Simulation summary

formula	space group	system	theory	remark	result
K2CdSnI6	R3	(0001) biaxial strain, ε = -2%	MGGAC	-	mean electron mass 0.37 electron masses
Fe5Pd6Ge	Immm	-	PET-OMat-S (machine-learned potential)	-	lowest optical phonon at the zone centre (negative if imaginary) 73.85 cm⁻¹
RbInMo2O8	P-3m1	-	r2SCAN	-	calculated band gap 4.59 eV
BaNbP2O8	P-3m1	-	LDA	doubtful: a missing or small moment may come from starting with too little spin, or none	density of states within about 0.4 eV of the Fermi level 0.365 states/eV per atom